{"formula": "ThCs2I4Br2", "sg": "C2/m", "xc": "r2SCAN + spin-orbit coupling", "valence-band spin splitting [meV]": 0.00, "valence-band linear Rashba/Dresselhaus spin-splitting coefficient [eV Å]": 0.00, "conduction-band spin splitting [meV]": 0.00, "SOC-induced spin-splitting parameter α (conduction band) [eV Å]": 0.00}
{"formula": "GeN2H6F4", "sg": "P2_1/c", "xc": "r2SCAN + spin-orbit coupling", "valence-band spin splitting [meV]": 0.00, "valence-band linear Rashba/Dresselhaus spin-splitting coefficient [eV Å]": 0.00, "conduction-band spin splitting [meV]": 0.00, "SOC-induced spin-splitting parameter α (conduction band) [eV Å]": 0.00}
{"formula": "C2H16N4O18P2U2", "sg": "P-1", "xc": "r2SCAN + spin-orbit coupling", "valence-band spin splitting [meV]": 0.00, "valence-band linear Rashba/Dresselhaus spin-splitting coefficient [eV Å]": 0.00, "conduction-band spin splitting [meV]": 0.00, "SOC-induced spin-splitting parameter α (conduction band) [eV Å]": 0.00}
{"formula": "Li2SrSnSe4", "sg": "I-42m", "xc": "r2SCAN + spin-orbit coupling", "valence-band spin splitting [meV]": 0.00, "valence-band linear Rashba/Dresselhaus spin-splitting coefficient [eV Å]": 0.11, "conduction-band spin splitting [meV]": 0.00}